DFT results

LAK gives an isolated sheet of ordered Mo0.5W0.5S2 (ΔL/L0 = +4.5% along the in-plane direction orthogonal to a shortest lattice vector, other dimensions clamped) a conduction-band effective mass of 0.36 m0. GGA-PBEsol predicts that Li2PbHfSe4 (Pmm2) (remark: doubtful) has a conduction-band effective mass of 0.42 m0.